Simulation summary

When the step ZrCl₄* + SiI₃* → ZrCl₃* + SiClI₃* on the Si-terminated (021) facet of ZrSi₂ (axes c < a < b) is calculated with RPBE//rev-vdW-DF2 (remark: this method puts whole depositions too far uphill), the ΔE_rxn (species adsorbed separately) is 0.76 eV.